| Crystal | Space group | Method | Result |
|---|---|---|---|
| HfNb₂P | I4̄ | r2SCAN | calculated band gap 0.0 eV |
| τ-Zr₂Co₂₁B₆ | - | r2SCAN | net magnetic moment μ 0.9 μB/atom |